## a-InGaZnO4 at a low density of 5.53 g/cm³, O atom (bonded to 1 Ga and 3 Zn; 3.14 Å from the defect) at an O vacancy holding one H (charge -1; as H on metal; the missing O was bonded to 1 Ga and 3 Zn; nearest metals Zn at 2.0 Å, Ga at 2.2 Å, Zn at 2.5 Å, Zn at 2.5 Å and Zn at 2.7 Å)
r²SCAN results
remark: such values missed their lab check; a learned potential made the glass; it may ionize in a larger cell; metals trap two of the electrons, and in HSE06 such forms are almost never as stable as charge +1
¹⁷O C_Q: 2.86 MHz
asymmetry parameter of the nuclear quadrupole interaction: 0.36